Calculated properties

Q: What does transition-state theory on r2SCAN+rVV10 give for the etch step (*O)3SiF + H2O(g) → (*O)2SiF(OH) + *OH (H2O breaking the Si-O back bond; once the site has reacted with 1 HF) on bare α-quartz SiO2(0001), closed by siloxane bridges (1.44 nm² cell) (remark: this method missed its lab check on barriers)?
A: The log10 of the rate of passage through the TS in s⁻¹ per free site from the gas-phase reactant at 1 Torr and 25 °C is -14.2, the log10 of the rate of passage through the TS in s⁻¹ per free site from the gas-phase reactant at 1 Torr and 250 °C is -7.2, the log10 of the rate of passage through the TS in s⁻¹ per free site from the gas-phase reactant at 1 Torr and 600 °C is -3.4, the base-10 logarithm of the first-order rate constant in s⁻¹ for reaction of the adsorbed reactant at 25 °C is -9.3, the base-10 logarithm of the first-order rate constant in s⁻¹ for reaction of the adsorbed reactant at 250 °C is -0.6 and the base-10 logarithm of the first-order rate constant in s⁻¹ for reaction of the adsorbed reactant at 600 °C is 4.0.